{"compound": "gaseous CHFCl", "system": "name: chlorofluoromethyl radical", "method": "ωB97M-V without VV10//ωB97X-D3(BJ)", "remark": "not checked against measurements", "α_iso (static, electronic) [Å3]": 4.42}
{"compound": "gaseous GeF2Cl", "system": "name: chlorodifluorogermyl radical", "method": "ωB97M-V without VV10//ωB97X-D3(BJ)", "remark": "not checked against measurements", "α_iso (static, electronic) [Å3]": 6.63}
{"compound": "gaseous MoF3(NH2)", "system": "name: amidotrifluoromolybdenum", "method": "ωB97M-V without VV10//ωB97X-D3(BJ)", "remark": "not checked against measurements", "α_iso (static, electronic) [Å3]": 7.17}
{"compound": "gaseous GaO(OH)", "system": "name: hydroxooxogallium", "method": "ωB97M-V without VV10//ωB97X-D3(BJ)", "remark": "not checked against measurements", "α_iso (static, electronic) [Å3]": 5.24}
{"compound": "gaseous SnMe3(Me-amd)", "system": "name: (N,N'-dimethylacetamidinato)trimethyltin", "method": "ωB97M-V without VV10//ωB97X-D3(BJ)", "remark": "not checked against measurements", "α_iso (static, electronic) [Å3]": 21.5}
{"compound": "gaseous MoI5", "system": "name: molybdenum pentaiodide", "method": "ωB97M-V without VV10//ωB97X-D3(BJ)", "remark": "not checked against measurements", "α_iso (static, electronic) [Å3]": 34.8}
{"compound": "gaseous SnMe2(OH)", "system": "name: hydroxodimethyltin", "method": "ωB97M-V without VV10//ωB97X-D3(BJ)", "remark": "not checked against measurements", "α_iso (static, electronic) [Å3]": 11.4}
{"compound": "gaseous Sr(C5Me5)", "system": "name: (pentamethylcyclopentadienyl)strontium", "method": "ωB97M-V without VV10//ωB97X-D3(BJ)", "remark": "not checked against measurements", "α_iso (static, electronic) [Å3]": 39.9}
{"compound": "gaseous Ru(C4H6)(CO)", "system": "name: (butadiene)(carbonyl)ruthenium", "method": "ωB97M-V without VV10//ωB97X-D3(BJ)", "remark": "not checked against measurements", "α_iso (static, electronic) [Å3]": 14.5}
{"compound": "gaseous Pt(PF3)2", "system": "name: bis(trifluorophosphine)platinum", "method": "ωB97M-V without VV10//ωB97X-D3(BJ)", "remark": "not checked against measurements", "α_iso (static, electronic) [Å3]": 12.8}
{"compound": "gaseous AgCp", "system": "name: (cyclopentadienyl)silver", "method": "ωB97M-V without VV10//ωB97X-D3(BJ)", "remark": "not checked against measurements", "α_iso (static, electronic) [Å3]": 13.5}
{"compound": "gaseous ReS", "system": "name: rhenium monosulfide", "method": "ωB97M-V without VV10//ωB97X-D3(BJ)", "remark": "not checked against measurements; a ground state's spin is unsure", "α_iso (static, electronic) [Å3]": 10.6}